First-principles data

V(AsO3)(O2) (space group Cc), (111) surface by r2SCAN (remark: may be polar) -> surface energy σ 0.11 J m⁻²
α-MnO2, (210) surface by r2SCAN+U -> surface energy σ 1.10 J m⁻²
IrAl2 (space group Fm-3m), (111) surface by r2SCAN -> surface energy σ 1.36 J m⁻²
CrMn2Co3B3 (space group Pmma), (201) surface by r2SCAN -> surface energy σ 2.82 J m⁻²